{"compound": "GeSb7Ti4", "space_group": "Pm, monoclinic", "system": "neutral titanium vacancy (V_Ti) (site 3 of 4), 24-site supercell, all Δμ = 0 relative to the elemental phases", "method": "DFT (LDA)", "remark": "doubtful: it includes the strain energy of another functional's geometry", "ΔEf [eV]": 2.14}
{"compound": "GeMnSc", "space_group": "P31m, trigonal", "system": "neutral scandium-on-manganese antisite (Sc_Mn), 27-site supercell, all Δμ = 0 relative to the elemental phases", "method": "DFT (r2SCAN)", "ΔEf [eV]": -0.21}